{"compound": "the reaction HCHO* → HCO* + H* on Mo(110) precovered with 6.2 I per nm²", "system": "1.12 nm² cell", "method": "RPBE//rev-vdW-DF2", "remark": "any barrier to entering the layer is left out", "transition-state level on the energy profile, with the gas-phase reactant as zero [eV]": 0.05}
{"compound": "HCHO* → HCO* + H* on Ir(111) at an hfac precoverage of 1.9 nm⁻²", "system": "1.61 nm² cell, hfac: hexafluoroacetylacetonate", "method": "r2SCAN+rVV10//rev-vdW-DF2", "remark": "the same calculation in rev-vdW-DF2 missed its lab check on clean surfaces' barriers; any barrier to entering the layer is left out; the saddle is mainly another motion than the bond's breaking", "transition-state level on the energy profile, with the gas-phase reactant as zero [eV]": -1.11}
{"compound": "*HCOOH → *COOH + *H on Ru(0001) predosed with fluorine to 11.8 atoms nm⁻²", "system": "A = 1.02 nm²", "method": "rev-vdW-DF2", "remark": "this method missed its lab check on clean surfaces' barriers; any barrier to entering the layer is left out", "transition-state level on the energy profile, with the gas-phase reactant as zero [eV]": 0.20}
{"compound": "the reaction Rh(CH2CHCHCH2)(Cp)* → Rh(CH2CHCHCH)(Cp)* + H* on Rh(111) precovered with 1.9 (Cp) per nm²", "system": "1.57 nm² cell", "method": "RPBE//rev-vdW-DF2", "transition-state level on the energy profile, with the gas-phase reactant as zero [eV]": 2.18}